First-principles data

Task: estimate the DFT-r2SCAN result for ordered Cs0.75Rb0.25SnBi (Cm, #8).
Answer: shortest center-to-vertex distance in the Rb coordination polyhedron 3.811 Å and maximum distance from Rb to its first-shell neighbors 3.838 Å

Task: estimate the DFT-r2SCAN result for Mg2Y2O5 (magnesium yttrium oxide) (P6_3/mmc, #194) (using the Mg2Sc2O5 cell parameters).
Answer: electron effective mass 0.57 m_e

Q: What does DFT-PBEsol give for the Sc-Ir-Cd compound ScIr2Cd (Fm-3m, #225)?
A: The density of states N(E) averaged over approximately E_F ± 0.2 eV is 0.532 states/eV per atom, the average v_F is 5.959 10⁵ m/s, the VRH shear modulus G is 64.24 GPa, the polycrystalline Young's modulus (Hill) is 173.0 GPa, the single-crystal elastic constant C11 is 226.9 GPa and the single-crystal elastic constant C12 is 168.8 GPa.

Q: What does DFT-PBEsol give for AgTeS2 (Pmn2_1, #31) (under biaxial strain of -1% in the (010) plane)?
A: The strain energy is 0.838 meV atom⁻¹ and the ⟨σ_∥⟩ (tension positive) is -0.592 GPa.